Crystal; Symmetry; Case; Functional; Remark; Ca 2p core-level binding energy shift relative to substitutional Ca on the Al site in charge state -1 [eV]
alpha-Al2O3; R-3c; Si(Al)–Ca(Al) complex, charge -2, atom: Ca with 6 O at 2.06 to 2.34 Å, part of the defect; PBEsol ΔSCF on r2SCAN geometries; such values missed their lab check, which had only other elements; -0.18